DFT results

* monoclinic HfO2 (P21/c, monoclinic), defect pair of hafnium-site silicon and hafnium-site niobium, charge +1, atom: Si with 4 O at 1.64 to 1.72 Å, part of the defect: DFT (r2SCAN) ground-state Bader charge of Si 3.16 e
* IrAl (Pm-3m, cubic), vacancy-assisted silicon migration, on Ir's site, paired with a vacancy of Ir: DFT (r2SCAN) Q_Bader(Si), lowest-energy state -0.60 e, m_Si, lowest-energy state 0 μB, defect-induced volume change upon relaxation, lowest-energy state -2.7 Å3, minimum Si-Al distance in the ground state 2.56 Å, minimum Si-Ir distance in the ground state 2.66 Å
* hydroxylated monoclinic ZrO2(-111), with 4.5 bridging OH per nm², Si atom (bonded to 2 H and N, and to 2 O of the surface) of intact adsorbed SiH3(NiPr2), coverage 0.75 per nm²: r2SCAN on r2SCAN+rVV10 geometries (remark: a bond of the surface opens) ground-state Bader charge of Si 2.96 e, QTAIM charge of Si in the presence of the core hole, including the hole's charge 2.53 e, adsorbate Bader electron gain in the core-hole state (overstates charge transfer) 0.60
* wurtzite ZnO(10-10) hydroxylated to 3.0 terminal and 3.0 bridging OH plus 3.0 adsorbed H2O per nm², Si atom (in C3H9Si; bonded to 3 C, and to O of the surface) of the adsorbed product of the step O-H* + SiMe3(NMe2) → O-SiMe3* + HNMe2, coverage 0.75 per nm²: r2SCAN on r2SCAN+rVV10 geometries (remark: the product may have lower forms) ground-state Bader charge of Si 2.90 e, QTAIM charge of Si in the presence of the core hole, including the hole's charge 2.30 e, adsorbate Bader electron gain in the core-hole state (overstates charge transfer) 0.25
* CH3/Si(111) (1 ML, atop), surface Si atom (bonded to C and 2 Si, and to O of the adsorbate; 1.8 Å below the adsorbate-free surface's top heavy atom; one of 2 alike) beside reacted RuO4 (split into HORu (with H from the slab, on C) and 3 × O (on Si)), coverage 0.87 per nm²: r2SCAN on r2SCAN+rVV10 geometries (remark: other products may be lower) ground-state Bader charge of Si 1.45 e, QTAIM charge of Si in the presence of the core hole, including the hole's charge 0.43 e, initial-state Si 2p3/2 CLS range over like atoms (max − min) 0.05 eV
* dried amorphous SiO2 substrate with exposed, strained silicon sites and 1.4 × 10¹⁴ free OH groups per cm², surface Si atom (bonded to 4 O, and to O of the adsorbate; 1.5 Å below the adsorbate-free surface's top heavy atom) beside intact adsorbed SiPh(OMe)3, coverage 0.69 per nm²: r2SCAN on r2SCAN+rVV10 geometries (remark: one small patch, and a learned potential made the glass; the surface is metastable, as it has a lower form; at best metastable, as a reacted form is lower) ground-state Bader charge of Si 3.23 e, QTAIM charge of Si in the presence of the core hole, including the hole's charge 3.35 e
* p(2×2) asymmetric-dimer phase of clean Si0.5Ge0.5(100), surface Si atom (bonded to 2 Si and Ge, and to O of the adsorbate; 0.7 Å below the adsorbate-free surface's top heavy atom) beside intact adsorbed iPrOH, coverage 0.82 per nm²: r2SCAN on r2SCAN+rVV10 geometries (remark: one random arrangement of the alloy) ground-state Bader charge of Si 0.29 e, QTAIM charge of Si in the presence of the core hole, including the hole's charge -0.41 e
* HfZrO4 (Pc, monoclinic), defect pair of hafnium-site silicon and oxygen-site carbon, polar orthorhombic phase, Hf and Zr in alternate (001) planes, charge +2, on the O site with 2 Hf at 2.12 to 2.24 Å and 2 Zr at 2.15 to 2.26 Å, atom: Si with 4 O at 1.69 to 1.90 Å and 1 C at 1.87 Å, part of the defect: DFT (r2SCAN) ground-state Bader charge of Si 3.08 e
* pristine iridium (111) substrate, Si atom (in a molecule with no bond to the surface; bonded to 3 H and N) of intact adsorbed SiH3(NiPr2), coverage 0.98 per nm²: r2SCAN on r2SCAN+rVV10 geometries (remark: at best metastable, as a reacted form is lower; the hole is probably overscreened in this small cell) QTAIM charge of Si in the presence of the core hole, including the hole's charge 2.05 e, adsorbate Bader electron gain in the core-hole state (overstates charge transfer) 0.40
* hexagonal La2O3, defect pair of lanthanum-site silicon and lanthanum-site hafnium, charge +2, atom: Si with 4 O at 1.63 to 1.68 Å, part of the defect: DFT (r2SCAN) ground-state Bader charge of Si 3.15 e
* wurtzite GaN (P63mc), Ca on Ga's site next to Si on Ga's site, charge 0, atom: Si with 4 N at 1.72 to 1.80 Å, part of the defect: DFT (r2SCAN) ground-state Bader charge of Si 3.04 e
* bare, unpassivated NiSi(010) (space group No. 62, Pnma setting, b shortest), surface Si atom (bonded to 4 Ni and Si, and to Cl of the adsorbate; level with the adsorbate-free surface's top heavy atom) beside intact adsorbed GeCl4, coverage 0.89 per nm²: r2SCAN on r2SCAN+rVV10 geometries (remark: the thin slab distorts; the surface is metastable, as it has a lower form; partly dissociated, with a bond stretched by over 18%; at best metastable, as a reacted form is lower) ground-state Bader charge of Si 0.70 e, QTAIM charge of Si in the presence of the core hole, including the hole's charge -0.08 e
* monoclinic-phase HfO2(001) capacitor with Ti3AlC(001) electrodes, added Si atom (bonded to 1 C at 1.99 Å, 2 Al at 2.72 to 2.73 Å and 1 Hf at 3.22 Å; in the electrode's outer plane) at Si on Ti's site (in the electrode's outer plane) in a stack: DFT (r2SCAN) (remark: one small model of the interface; atoms move off their sites; the stack's own moments are left out) ground-state Bader charge of Si -0.55 e
* zircon-type HfSiO4, defect pair of oxygen-site nitrogen and oxygen-site fluorine, charge 0, atom: Si with 1 N at 1.62 Å, 2 O at 1.62 Å and 1 F at 1.72 Å, 1.6 Å from the defect: DFT (r2SCAN) ground-state Bader charge of Si 3.13 e, Bader charge difference Δq of Si (defective minus pristine crystal) -0.06 e
* MoC (P-6m2, hexagonal), silicon interstitial defect: DFT (r2SCAN) Si Bader charge 1.85 e, Si magnetic moment 0 μB, relaxation volume ΔV_rel 13.5 Å3, d_min(Si-C) 1.81 Å, d_min(Si-Mo) 2.32 Å
* Si on Cu's site in amorphous Cu50Zr50, mean over sites: DFT (r2SCAN) (remark: a learned potential made the glass) q_Bader(Si) -1.53 e, atomic volume of Si from Bader analysis 21.2 Å3, μ(Si) 0 μB, d_min(Si–X), X = any neighbouring atom 2.46 Å